First-principles data

crystal & symmetry & system & functional & remark & result \\
\hline
Y$_{8}$C$_{3}$NSe$_{4}$ & R$\bar{3}$m & substitutional Te impurity at the Se site (site 1 of 2), 1 in 8 & HSE06 hybrid DFT & - & near-Fermi-level density of states (DOS, window half-width ≈ 0.4 eV) 0.151 states/eV per atom \\
(10$\bar{1}$0)-oriented AlPt$_{5}$ surface & P$\bar{6}$2m & 16.6 Å film & DFT (PBEsol) & - & near-Fermi-level density of states (DOS, window half-width ≈ 0.2 eV) 1.064 states/eV per atom \\
SrSiV$_{2}$O$_{8}$ & P$\bar{3}$ & neutral interstitial Cu, 36-atom cell & DFT (PBEsol) & doubtful: the result may have an error that comes from the set-up or the analysis & highest spin moment of any atom 0.172 μ_B \\
CuRh$_{2}$Si & P4/mmm & - & DFT (PBEsol) & - & near-Fermi-level density of states (DOS, window half-width ≈ 0.4 eV) 0.487 states/eV per atom \\
AgPdZr & P4/nmm & substitutional Mo impurity at the Zr site, 1 in 8 & DFT-LDA & - & near-Fermi-level density of states (DOS, window half-width ≈ 0.4 eV) 0.530 states/eV per atom \\
Ge2BiGaTe5 & R3m & neutral Bi interstitial, 36-atom cell, from the pure elements & HSE06 hybrid DFT & doubtful: it includes the strain energy of another functional's geometry & defect formation energy 0.54 eV \\
cubic double perovskite strontium aluminum niobate & - & - & r²SCAN+D3(BJ) & - & calculated maximum bandgap in the neighbourhood of the Fermi energy 3.514 eV; calculated energy of the lowest unoccupied state relative to the highest occupied state 3.514 eV \\
LiNa$_{3}$S$_{4}$ & C222 & - & r2SCAN meta-GGA & - & enthalpy of formation -0.94 eV/atom \\
(1 1 0)-oriented Sn$_{2}$Au$_{2}$PdSb$_{2}$ surface & C2/m & 7.9 Å film & HSE06 hybrid DFT & - & near-Fermi-level density of states (DOS, window half-width ≈ 0.2 eV) 0.261 states/eV per atom \\
Lu$_{2}$CaPo$_{4}$ & P2/m & neutral Lu-site vacancy (site 2 of 2), 28-atom cell, from the pure elements & DFT (PBEsol) & - & defect formation energy 3.96 eV \\
NiC$_{4}$N$_{2}$H$_{8}$O$_{4}$ & C2/m & - & HSE06 hybrid DFT & - & conduction-band effective mass 1.64 m0 \\
CrK$_{2}$FrO$_{4}$ & I$\bar{4}$2m & - & DFT (PBEsol) & - & K$_{0}$ 35 GPa \\
Bi$_{2}$SrS$_{6}$ & P$\bar{3}$1m & - & r²SCAN+D3(BJ) & - & V/N 27.6 Å³ per atom \\
GaAlRb$_{2}$Se$_{3}$S & P1 & - & DFT (PBEsol) & - & enthalpy of formation -1.06 eV/atom \\
InAl$_{2}$GaCo$_{3}$ & C2/m & - & SevenNet-l3i5 (machine-learned potential) & - & K$_{0}$ 147 GPa \\
Sn$_{3}$S$_{4}$Se$_{2}$ & C2/m & 2D sheet, 1 layer & DFT-LDA & - & electron affinity χ 5.40 eV \\